crystal & space group & functional & remark & total magnetic moment per atom [Bohr magnetons per atom] \\
\hline
Cu$_3$Cs$_2$SbF$_{11}$ & Pm & r2SCAN+U & - & 0.00 \\
In$_5$Ru$_2$Mg$_3$ & P1 & r2SCAN & - & 0.00 \\
FeLi$_2$O$_3$ & C2/m & r2SCAN+U & - & 0.67 \\
BeZnMgO$_3$ & Pbca & r2SCAN & - & 0.00 \\
Fe$_4$NaN$_4$ & P1 & r2SCAN & - & 0.00 \\
CuFeRh2O5 & P63/mmc & r2SCAN+U & - & 0.00 \\
RuCr$_2$BaO$_6$ & P-1 & r2SCAN+U & the magnetic order is undecided & 0.40 \\
SiC & R-3m & r2SCAN+rVV10 & - & 0.00 \\
UScGdO$_6$ & Pmmn & r2SCAN & - & 0.00 \\
Nb$_3$C & C2/m & r2SCAN & - & 0.00 \\
cesium monosilicide (CsSi) & P-43n & r2SCAN & - & 0.00 \\
IrRhPtBiO$_6$ & P2/m & r2SCAN & - & 0.00 \\
W$_3$S$_7$ & C2 & r2SCAN+rVV10 & - & 0.00 \\
Ge$_2$Bi$_5$ & P2/m & r2SCAN+rVV10 & - & 0.00 \\
Sn2IrO6 & Pmn21 & r2SCAN+rVV10 & the magnetic order is undecided & 0.07 \\
Pd$_6$Ni$_4$H & Cmmm & r2SCAN & - & 0.46 \\
Ge2Te & Cmcm & r2SCAN+rVV10 & - & 0.00 \\
Mo$_3$O$_5$ & P-3c1 & r2SCAN+U & - & 0.00 \\
RuY$_2$O$_6$ & Pbca & r2SCAN & - & 0.00 \\
V$_4$Fe$_2$NiB$_7$N$_7$Br$_6$Cl$_8$ & P1 & r2SCAN+rVV10 & the magnetic order is undecided & 0.00 \\
Mo$_9$Si & I4$_1$/a & r2SCAN & - & 0.00 \\
SnCu$_6$ & R-3 & r2SCAN & - & 0.00 \\
CuGa3O6 & P21/c & r2SCAN & - & 0.00 \\
MgBaTe$_2$ & I-42d & HSE06 & - & 0.00 \\